{"formula": "PtAl4Si", "sg": "R-3m", "case": "neutral Al-on-Si antisite, 24-atom cell", "xc": "DFT (PBEsol)", "remark": "doubtful", "DOS within ~0.4 eV of EF [states/eV per atom]": 0.338}
{"formula": "MgNiIn5", "sg": "P4/mmm", "xc": "DFT (r2SCAN)", "DOS within ~0.4 eV of EF [states/eV per atom]": 0.402}
{"formula": "orthorhombic CsK2Br3(010) slab", "sg": "Immm, orthorhombic", "case": "6.9 Å thin film", "xc": "PBEsol+D3(BJ)", "CBM depth below vacuum [eV]": 1.52}
{"formula": "Ni2Zn2Ge", "sg": "P-3m1", "xc": "DFT (r2SCAN)", "volume per atom [Å3/atom]": 13.4}
{"formula": "Mg7In2", "sg": "P-31m", "case": "(10-10) surface, 9.5 Å film", "xc": "DFT (PBEsol)", "surface energy σ [J m-2]": 0.71}
{"formula": "CsRbBrI", "sg": "P4/mmm", "case": "S substituting for Br, 1 in 8", "xc": "DFT (r2SCAN)", "computed widest band gap in the vicinity of the Fermi level [eV]": 2.639}
{"formula": "Nb2C", "sg": "P-3m1", "case": "(10-10) surface, 10.8 Å film", "xc": "DFT (r2SCAN)", "E_vac − EF [eV]": 3.23}
{"formula": "MgZnSnO4", "sg": "Cm", "case": "neutral Mg vacancy (6-fold site), 28-atom cell", "xc": "r2SCAN50", "total spin magnetic moment of the cell [Bohr magnetons]": 2, "maximum local spin moment [Bohr magnetons]": 0.879}